Computed values

- Pd6ZrGe3Si3 (space group P-6m2): PBE mean atomic volume 16.1 Å3/atom
- LiAsSe2 (space group R-3m): PBEsol+D3(BJ) me* 0.17 m_e
- MnCoFe2 (space group P4/mmm): LDA (remark: doubtful: it includes the strain energy of another functional's geometry) heat of formation -0.03 eV/atom
- Mo4W2TaTi (space group R-3m), (0001) plane strained biaxially by -0.5%: EAM (force field) mean atomic volume 16.2 Å3/atom
- TiS2 (space group P-3m1), +1.2% biaxial strain in the (0001) plane: LDA calculated band-gap energy 0.00 eV [lab value: unstrained TiS2 (C6, P-3m1): optical gap = 0.7 eV (298 K, Ti1+xS2, x near 0)]
- Nb2TaP3 (space group I4/mmm), pressurized to 8 GPa: PBEsol volume change -3.971 %
- SnTiCa2O6 (space group P4/mmm), pressurized to 6 GPa: PBEsol calculated smallest direct gap 2.524 eV
- NiCoRuSi6 (space group P3m1), (0001) plane strained biaxially by +3%: PBEsol a-axis length 3.926 angstrom, cell length c 9.342 angstrom, theoretical density 5.156 g/cm3, average nearest-neighbor distance ⟨dNN⟩ 2.340 angstrom, d_min(Co–first shell) 2.257 angstrom, maximum distance from Co to its first-shell neighbors 2.389 angstrom
- FeMn (space group P4/mmm), (100) plane strained biaxially by -3%: PET-OMat-S (machine-learned potential) mean atomic volume 10.6 Å3/atom
- Ga4Ag (space group P-6m2): r²SCAN (remark: doubtful: it includes the strain energy of another functional's geometry) heat of formation 0.10 eV/atom
- δ-HAlO2 (space group Pmn2_1): PBE+D3(BJ) softest optical mode frequency at q = 0 (negative if unstable) 277.2 cm^-1, average electronic part of the relative permittivity 3.188, mean long-wavelength refractive index 1.786 [lab value: HAlO2 (boehmite, Cmcm): refractive index = 1.66 (average index)]
- W3MoGeSi7 (space group Pmm2), +0.75% shear strain between [001] and [010]: r²SCAN average nearest-neighbor distance ⟨dNN⟩ 2.586 angstrom, d_min(W–first shell) 2.592 angstrom, maximum distance from W to its first-shell neighbors 2.680 angstrom
- PtZrSi (space group Pnma): PET-MAD-S 1.6 (machine-learned potential) Hill-averaged shear modulus GH 81.49 GPa, modulus of elasticity (Hill average) 209.9 GPa
- Sn3Ge3As8 (space group R-3m), at 1 GPa: r²SCAN a-axis length 7.914 angstrom, cell length c 18.71 angstrom, theoretical density 5.760 g/cm3, average nearest-neighbor distance ⟨dNN⟩ 2.554 angstrom, d_min(Ge–first shell) 2.465 angstrom, maximum distance from Ge to its first-shell neighbors 2.619 angstrom
- ordered Sc0.5Al0.5N (space group R3m), (10-10) plane strained biaxially by +1.5%: HSE06 calculated smallest direct gap 4.417 eV
- HfZrGe4Si2O16 (space group C2/m), -2.25% biaxial strain in the (001) plane, other dimensions held: HSE06@PBE calculated smallest direct gap 3.900 eV